NiPt$_{4}$Te$_{4}$ in P2/m / r2SCAN meta-GGA / ΔH$_{f}$ -0.30 eV per atom
Sc$_{2}$Ni$_{3}$Ga in P6$_{3}$/mmc / DFT (PBEsol) / ΔH$_{f}$ -0.64 eV per atom
AgCu$_{9}$Be$_{5}$Si$_{5}$Te$_{20}$ in I$\bar{4}$ / r2SCAN+rVV10 / ΔH$_{f}$ -0.17 eV per atom
Ca3PN in Pnma / r2SCAN meta-GGA / ΔH$_{f}$ -1.25 eV per atom
ThCu$_{2}$In in Fm$\bar{3}$m / r2SCAN meta-GGA / ΔH$_{f}$ -0.27 eV per atom
Tl$_{3}$NbO$_{4}$ in Pmn2$_{1}$ / HSE06 hybrid DFT / ΔH$_{f}$ -1.55 eV per atom
LiY$_{2}$SbO$_{6}$ in P2$_{1}$/c / r2SCAN meta-GGA / ΔH$_{f}$ -2.89 eV per atom
GeAs2O7 in C2 / r2SCAN+rVV10 / ΔH$_{f}$ -1.44 eV per atom
Pa$_{2}$Ni$_{9}$P in Pmmm / r2SCAN meta-GGA / ΔH$_{f}$ -0.50 eV per atom
Hf$_{2}$Zr$_{2}$Pb$_{2}$C$_{3}$ in P$\bar{3}$m1 / r2SCAN meta-GGA / ΔH$_{f}$ -0.78 eV per atom
CaHf4Nb6Sn4C8 in P2/m / r2SCAN meta-GGA / ΔH$_{f}$ -0.70 eV per atom
strontium gallate (SrGa$_{2}$O$_{4}$) in Pnma / r2SCAN meta-GGA / ΔH$_{f}$ -2.35 eV per atom
GaGe$_{2}$Si$_{15}$Te$_{2}$ in C2/m / r2SCAN+D4 / ΔH$_{f}$ -0.03 eV per atom
zinc oxide (ZnO) in F$\bar{4}$3m / r2SCAN meta-GGA / ΔH$_{f}$ -1.63 eV per atom [experiment: ZnO (hexagonal, P63mc): formation enthalpy -350.5 kJ/mol (298 K)]
Na$_{3}$AlO$_{2}$(O$_{2}$) in Imma / r2SCAN meta-GGA / ΔH$_{f}$ -1.79 eV per atom
Zr$_{5}$N$_{6}$ in R$\bar{3}$m / r2SCAN meta-GGA / ΔH$_{f}$ -1.74 eV per atom
Re$_{7}$CN$_{2}$ in P$\bar{6}$m2 / r2SCAN meta-GGA / ΔH$_{f}$ -0.03 eV per atom
Ni8Pd in I4/mmm / r2SCAN meta-GGA / ΔH$_{f}$ 0.02 eV per atom
Ho$_{3}$PON$_{4}$ in I4/mcm / r2SCAN+rVV10 / ΔH$_{f}$ -2.19 eV per atom
CsTlZnB$_{2}$O$_{5}$ in P2$_{1}$/c / r2SCAN meta-GGA / ΔH$_{f}$ -2.06 eV per atom
CsBaBiTeO6 in F-43m / r2SCAN meta-GGA / ΔH$_{f}$ -1.76 eV per atom
calcite-type vanadium borate / r2SCAN+U / ΔH$_{f}$ -2.64 eV per atom
AlZn2CsTe4 in C222_1, #20 / HSEsol / ΔH$_{f}$ -0.72 eV per atom
Hf$_{12}$Si$_{13}$ in Pmmn / r2SCAN meta-GGA / ΔH$_{f}$ -0.82 eV per atom